Calculated properties

Compound; Space group; Theory; Result
thortveitite (scandium disilicate); -; r2SCAN meta-GGA; "hole band mass in a direction inclined at 31° to [100] 1.9 m_e; m*h,b 7.8 m_e; hole effective mass at 31° from the c* axis 8.0 m_e"
tetragonal CsAuCl3 perovskite; I4/mmm; r2SCAN+rVV10; "hole effective mass in the ab plane 0.17 m_e; c-axis hole effective mass 1.0 m_e"
Mn2PaNbO8; P1; r2SCAN+U; "hole mass along an axis tilted 13° from [1−10] 1.7 m_e; hole mass along an axis tilted 17° from [110] 4.2 m_e; hole effective mass at 8° from the c* axis 9.7 m_e"
La5Mo4O16; P1; r2SCAN+U; "hole mass along an axis tilted 2° from [1−10] 1.6 m_e; hole mass along an axis tilted 3° from [110] 8.9 m_e"
C18H16MnN5O4; P-1; r2SCAN+rVV10; effective mass of holes in the [1−10] direction 0.88 m_e
Li4TbDy3Te8; R-3m; r2SCAN+rVV10; "hole effective mass in the ab plane 0.97 m_e; c-axis hole effective mass 0.31 m_e"
NH4Au(SCN)2; C2/c; r2SCAN+rVV10; "m*h,b 0.25 m_e; hole mass along an axis tilted 15° from [10−1] 2.2 m_e; hole mass along an axis tilted 4° from [101] 4.2 m_e"
manganese selenide; R-3m; r2SCAN meta-GGA; "hole effective mass in the ab plane 0.43 m_e; c-axis hole effective mass 0.67 m_e"
CsSrCuF6; Imma; r2SCAN meta-GGA; "c-axis hole effective mass 11 m_e; m*h,b 17 m_e; mh* along a 38 m_e"
YSbO4; C2/c; r2SCAN meta-GGA; "effective mass of holes at 9° to the c-axis 2.5 m_e; m*h,b 4.0 m_e; effective mass of holes at 9° to the bc-plane normal 6.4 m_e"
Sr2SnSeS3; Ama2; r2SCAN+rVV10; "mh* along a 0.86 m_e; m*h,b 3.4 m_e; c-axis hole effective mass 3.5 m_e"
Sr4NiTaO8; Cmmm; r2SCAN+U; "c-axis hole effective mass 0.48 m_e; mh* along a 0.49 m_e"
K2CuMnBr6; I4/m; r2SCAN+U+rVV10; "hole effective mass in the ab plane 1.9 m_e; c-axis hole effective mass 0.34 m_e"
TlAlPo2; I4/mcm; r2SCAN+rVV10; "hole effective mass in the ab plane 0.34 m_e; c-axis hole effective mass 3.9 m_e"
Rb3OsO4(OH)2; P21/m; r2SCAN meta-GGA; "m*h,b 6.5 m_e; effective mass of holes at 8° to the c-axis 18 m_e"
Rb2ZnSnTe4; I-42m; r2SCAN+rVV10; "hole effective mass in the ab plane 0.75 m_e; c-axis hole effective mass 0.96 m_e"
CsKSiOSe2; P-1; r2SCAN+rVV10; "hole mass along an axis tilted 24° from [1−11] 0.65 m_e; hole mass along an axis tilted 3° from [10−1] 2.1 m_e; hole mass along an axis tilted 5° from [111] 40 m_e"
silver hydrosulfide; Aem2; r2SCAN+rVV10; "m*h,b 0.36 m_e; c-axis hole effective mass 0.53 m_e; mh* along a 1.2 m_e"
CaMgSbI; R-3m; r2SCAN+rVV10; hole effective mass in the ab plane 0.62 m_e
PbCo(SeO4)2; C2/m; r2SCAN+U; "hole effective mass at 14° from the c* axis 4.9 m_e; m*h,b 15 m_e; hole band mass in a direction inclined at 14° to [100] 41 m_e"
C5H5ClN2; P21/c; r2SCAN+rVV10; "effective mass of holes at 4° to the c-axis 2.7 m_e; m*h,b 3.4 m_e; effective mass of holes at 4° to the bc-plane normal 27 m_e"
Li3Tc2O6; C2/m; r2SCAN meta-GGA; "hole band mass in a direction inclined at 3° to [100] 1.8 m_e; m*h,b 2.9 m_e; hole effective mass at 3° from the c* axis 28 m_e"
Ti3SeCl7; P3; r2SCAN+U+rVV10; "hole effective mass in the ab plane 5.0 m_e; c-axis hole effective mass 31 m_e"
LiAlSnO4; Imma; r2SCAN meta-GGA; "c-axis hole effective mass 1.4 m_e; mh* along a 3.5 m_e; m*h,b 4.0 m_e"
SrB2C2; I4/mcm; r2SCAN meta-GGA; "hole effective mass in the ab plane 0.44 m_e; c-axis hole effective mass 1.1 m_e"
RaV(PO4)2; C2/m; r2SCAN+U; "m*h,b 3.4 m_e; hole band mass in a direction inclined at 4° to [100] 41 m_e"
Rb6HBr3F2; C2/m; r2SCAN+rVV10; "hole effective mass at 7° from the c* axis 5.3 m_e; hole band mass in a direction inclined at 7° to [100] 15 m_e; m*h,b 16 m_e"
NaAu(CN3S2)2·3H2O; P-1; r2SCAN+rVV10; "hole band mass in a direction inclined at 2° to [100] 2.7 m_e; effective mass of holes at 7° to the b-axis 30 m_e"
C12H12Cl4Cu2N6; C2/c; r2SCAN+rVV10; "hole band mass in a direction inclined at 2° to [100] 5.9 m_e; hole effective mass at 2° from the c* axis 16 m_e; m*h,b 22 m_e"
K5AsS4Cl2; Amm2; r2SCAN+rVV10; "m*h,b 1.4 m_e; c-axis hole effective mass 2.1 m_e"
C12H8N4Nd2O14; C2/c; r2SCAN+rVV10; "effective mass of holes at 4° to the c-axis 2.4 m_e; m*h,b 4.3 m_e; effective mass of holes at 4° to the bc-plane normal 12 m_e"
Pr2NiZrO6; P21/c; r2SCAN+U; "hole mass along an axis tilted 26° from [101] 8.0 m_e; m*h,b 9.3 m_e; hole mass along an axis tilted 9° from [10−1] 23 m_e"